Computed values

| Crystal | Case | Functional | Remark | Segregation energy at the most stable site, relative to a substitutional site in bulk Mo (negative = favorable segregation) [eV] |
|---|---|---|---|---|
| Sn impurity at the bcc-Mo Σ11(113)[1-10] STGB | one segregated atom for every 0.99 nm² of boundary | RPBE | the same calculation in r2SCAN missed its lab check | -1.27 |